First-principles data

- MnLi₂KF₆ (space group P-1, No. 2): r2SCAN+U calculated direct band gap 0.91 eV
- C₅H₇S₂Br (space group P-1, No. 2): r2SCAN+D4 calculated direct band gap 2.28 eV
- Y₂RbSbS₅ (space group P2₁/c, No. 14): DFT-HSE06 calculated direct band gap 2.70 eV
- AlKO₂ (space group Pna2₁, No. 33): DFT-HSE06 calculated direct band gap 5.67 eV